First-principles data

We ran PBEsol on randomly distributed H interstitials in AlIr [Pm-3m] (c = 11.8/100 per lattice site) (remark: a cell changed shape, which a film might not allow; not fully relaxed) and found that its typical nearest-neighbour H–H separation is 2.73 angstrom, its typical distance d(H–Al) to the closest Al atom is 2.02 angstrom, its typical distance d(H–Ir) to the closest Ir atom is 1.71 angstrom, its typical nearest-neighbour Al–Al separation is 2.89 angstrom, its typical distance d(Al–Ir) to the closest Ir atom is 2.55 angstrom and its typical nearest-neighbour Ir–Ir separation is 2.91 angstrom. We ran PBEsol on randomly distributed H interstitials in Al3Sc [Pm-3m] (5.8 per 100 lattice sites, initial site selected by a machine-learning potential) (remark: the interstitials may not be on their most stable site) and found that its typical nearest-neighbour H–H separation is 3.64 angstrom, its typical distance d(H–Sc) to the closest Sc atom is 1.92 angstrom, its typical distance d(H–Al) to the closest Al atom is 1.84 angstrom, its typical nearest-neighbour Sc–Sc separation is 4.07 angstrom, its typical distance d(Sc–Al) to the closest Al atom is 2.86 angstrom and its typical nearest-neighbour Al–Al separation is 2.83 angstrom.